Within PBE, orthorhombic In<sub>2</sub>GaP<sub>2</sub>As (100) (space group Imm2, #44) (8.3 Å thick film) is found to have a specific surface energy of 0.55 J m-2.
Within LDA, zincblende TaC (110) (15.3 Å thick film) (remark: doubtful: it includes the strain energy of another functional's geometry) is found to have a specific surface energy of 2.58 J m-2. Experimentally, TaC (phase not stated) has a mean surface energy of 1.29 J/m² (1373 K).
trigonal AuCuSnBi (11-20) (space group P3m1, #156) (8.9 Å thick film) was studied in r2SCAN (remark: doubtful: it includes the strain energy of another functional's geometry), where its specific surface energy equals 0.62 J m-2.
Within PBE+D3(BJ), the (001) face of ordoñezite (ZnSb<sub>2</sub>O<sub>6</sub>) (4.7 Å thick film) (remark: doubtful: it includes the strain energy of another functional's geometry) is found to have a specific surface energy of 2.08 J m-2.
Within vdW-DF-C09, trigonal CoNiAs<sub>2</sub> (11-20) (space group P-3m1, #164) (3.6 Å thick film) (remark: doubtful: it includes the strain energy of another functional's geometry) is found to have a specific surface energy of 1.06 J m-2.
Within PBEsol, the (0001) surface of hcp Ni (space group P63/mmc) (8.0 Å film) is found to have a specific surface energy of 2.23 J m-2. Experiment gives Ni (Fm-3m) a mean surface energy of 1.9 J/m² (at high temperature, weighted wire creep).
The (001) surface of CoNiGeSi (space group P21/m) (5.8 Å film) was studied in PBE (remark: doubtful: it includes the strain energy of another functional's geometry), where its specific surface energy equals 1.63 J m-2.
hexagonal SrAlGe (11-20) (space group P-6m2, #187) (6.4 Å thick film) was studied in r2SCAN+SOC, where its specific surface energy equals 0.89 J m-2.
The (100) surface of IrCoGeSi (space group P21) (9.4 Å film) was studied in revPBE (remark: doubtful: it includes the strain energy of another functional's geometry), where its specific surface energy equals 1.15 J m-2.
Within MACE-MPA-0 (machine-learned potential), L1₀-ordered AuAg (110) (4.1 Å thick film) is found to have a specific surface energy of 0.84 J m-2.
Within LDA, the (001) surface of B20 CoSi (space group P213) (6.6 Å film) (remark: doubtful: it includes the strain energy of another functional's geometry) is found to have a specific surface energy of 2.35 J m-2.
trigonal NbSiC<sub>2</sub> (11-20) (space group P3m1, #156) (6.4 Å thick film) was studied in PBE, where its specific surface energy equals 1.73 J m-2.
monoclinic InGa<sub>2</sub>Al<sub>3</sub>As<sub>6</sub> (010) (space group Cm, #8) (6.1 Å thick film) was studied in PBEsol, where its specific surface energy equals 0.77 J m-2.
Within PET-MAD-S 1.6 (machine-learned potential), rutile-type PdF<sub>2</sub> (100) (space group P4<sub>2</sub>/mnm, #136) (9.6 Å thick film) is found to have a specific surface energy of 0.73 J m-2.
Within PBE, trigonal Cd<sub>3</sub>S<sub>2</sub>Te (11-20) (space group P-3m1, #164) (8.0 Å thick film) is found to have a specific surface energy of 0.32 J m-2.
orthorhombic In<sub>3</sub>Ga<sub>2</sub>PAs<sub>4</sub> (100) (space group Imm2, #44) (6.3 Å thick film) was studied in PBE, where its specific surface energy equals 0.53 J m-2.
The (010) surface of CoFe (space group Cmmm) (6.1 Å film) was studied in PBE, where its specific surface energy equals 2.24 J m-2.
Within PBEsol, B2 MnPd (110) (space group Pm-3m, #221) (17.4 Å thick film) (remark: not the ground state) is found to have a specific surface energy of 1.56 J m-2.
The (110) surface of RuCoAl2 (space group P4/mmm) (8.2 Å film) was studied in MACE-MPA-0 (machine-learned potential), where its specific surface energy equals 2.13 J m-2.
Within PBE, the (001) surface of MnFeAl2Sn2 (space group P-4m2) (12.0 Å film) (remark: doubtful: it includes the strain energy of another functional's geometry) is found to have a specific surface energy of 0.86 J m-2.
orthorhombic PbSn<sub>3</sub>O<sub>8</sub> (010) (space group Cmmm, #65) (6.9 Å thick film) was studied in PBE+D3(BJ) (remark: doubtful: it includes the strain energy of another functional's geometry), where its specific surface energy equals 1.02 J m-2.
Within PET-OMAD-S (machine-learned potential), the (100) face of lautite (CuAsS) (22.9 Å thick film) is found to have a specific surface energy of 0.43 J m-2.
Within PET-MAD-S 1.6 (machine-learned potential), rhombohedral Cd<sub>2</sub>NF (11-20) (space group R-3m, #166) (3.5 Å thick film) is found to have a specific surface energy of 0.94 J m-2.
Within PET-OMat-S (machine-learned potential), Mo (111) (8.1 Å thick film) is found to have a specific surface energy of 3.05 J m-2. Measurements on Mo (bcc, Im-3m) find a mean surface energy of 2.2 J/m².
Within revPBE, trigonal GaAlBAs<sub>3</sub> (11-20) (space group P3m1, #156) (7.7 Å thick film) (remark: doubtful: it includes the strain energy of another functional's geometry) is found to have a specific surface energy of 0.34 J m-2.
Within EAM (force field), orthorhombic TaNi<sub>3</sub> (100) (4.2 Å thick film) is found to have a specific surface energy of 2.08 J m-2.
monoclinic Sb<sub>4</sub>Se<sub>3</sub>Te<sub>3</sub> (010) (space group C2/m, #12) (8.3 Å thick film) was studied in PBEsol+D3(BJ) (remark: doubtful: it includes the strain energy of another functional's geometry), where its specific surface energy equals 0.69 J m-2.
cotunnite-type CaH<sub>2</sub> (100) (11.8 Å thick film) was studied in PET-OMat-S+D3(BJ) (machine-learned potential), where its specific surface energy equals 0.79 J m-2.
cubic ZrC (001) (9.4 Å thick film) was studied in PBE, where its specific surface energy equals 1.62 J m-2. When ZrC (Fm-3m) is measured, the mean surface energy is 0.9 J/m².
InP (110) (4.2 Å thick film) was studied in PBE, where its specific surface energy equals 0.46 J m-2. In the lab, it shows a surface energy of 0.86 J/m² ((110) face, fracture surface energy).
hexagonal CsC<sub>8</sub> (10-10) (space group P6/mmm, #191) (12.9 Å thick film) was studied in PET-OMat-S (machine-learned potential), where its specific surface energy equals 2.35 J m-2.
tetragonal Ga<sub>2</sub>AlPAs<sub>2</sub> (100) (space group I-4m2, #119) (7.9 Å thick film) was studied in PBE (remark: doubtful: it includes the strain energy of another functional's geometry), where its specific surface energy equals 0.65 J m-2.